Crystal	Case	Theory	Remark	Result
amorphous HfO2 between TiN(001) electrodes with 5.2 more O per nm²	interstitial F (2.3 Å into the electrode from the electrode's outer plane; nearest its centre are F at 0.0 Å, Ti at 2.2 Å and Ti at 2.2 Å) in a stack	PBEsol on r²SCAN geometries	atoms' shifts narrowly missed their lab check; one small model of the interface; the stack has a lower, rebuilt form; includes a wider rearrangement of the stack; atoms move off their sites; a lower structure may be missing	initial-state ΔBE(Ti 2p) due to the defect (avg. of 2 atoms, 2.2 Å from defect center) -0.06 eV; defect-induced initial-state Ti 2p binding-energy shift for one atom 2.3 Å from the defect center (lower-valued of 2 site types at that distance) 0.00 eV; initial-state Ti 2p BE shift due to the defect for the atom with the higher of 2 distinct values 2.3 Å from its center 0.06 eV; defect-induced initial-state Ti 2p core-level shift for one atom 2.4 Å from the defect center -0.03 eV; defect-induced initial-state N 1s core-level shift for one atom 2.6 Å from the defect center 0.13 eV; defect-induced initial-state N 1s core-level shift for one atom 2.8 Å from the defect center 0.05 eV
pair of (001) TiN electrodes separated by amorphous HfO2 and amorphous SiO2 (stack enriched in O by 1.7 atoms/nm²)	interstitial N (2.1 Å into the amorphous HfO2 from the electrode's outer plane; nearest its centre are N at 0.0 Å, Ti at 1.9 Å and Hf at 2.1 Å) in a stack	PBEsol on r²SCAN geometries	atoms' shifts narrowly missed their lab check; one small model of the interface; includes a wider rearrangement of the stack	defect-induced initial-state Ti 2p core-level shift for one atom 1.9 Å from the defect center 0.21 eV; defect-induced initial-state Hf 4f binding-energy shift for one atom 2.1 Å from the defect center (lower-valued of 2 site types at that distance) -0.51 eV; initial-state Hf 4f BE shift due to the defect for the atom with the higher of 2 distinct values 2.1 Å from its center -0.15 eV; defect-induced initial-state O 1s core-level shift for one atom 2.7 Å from the defect center -0.32 eV; defect-induced initial-state O 1s core-level shift for one atom 2.8 Å from the defect center -0.49 eV; defect-induced initial-state N 1s binding-energy shift for one atom 2.9 Å from the defect center (lower-valued of 2 site types at that distance) -0.41 eV